Computed values

According to DFT (r2SCAN), Li3CaGa2 (20-1) (space group C2/m, no. 12) has a specific surface energy of 0.61 J m⁻².